Calculated properties

formula & symmetry & functional & remark & bulk modulus B0 [GPa] \\
\hline
Al4Sr & I4/mmm, No. 139 & PBEsol & - & 58 \\
GaInS2 & R-3m & MACE-MPA-0 (machine-learned potential) & - & 52 \\
At4HgIn & I-4, No. 82 & PET-MAD-S 1.6 (machine-learned potential) & doubtful: it relaxed to a cell whose proportions differ from the given one's by over 8% & 10 \\
MgCu2Zn4 & I4/mmm & PET-OMAD-S (machine-learned potential) & - & 95 \\
BaSrAl4O8 & P-31m & PBEsol & - & 103 \\
Al3Hf2Pd & R-3m, No. 166 & PBEsol & - & 142 \\
C2GaGeZr4 & P-6m2, No. 187 & PET-OMAD-S (machine-learned potential) & - & 130 \\
F4H2K2MgZn & I4/mmm, No. 139 & PET-MAD-S 1.6 (machine-learned potential) & - & 48 \\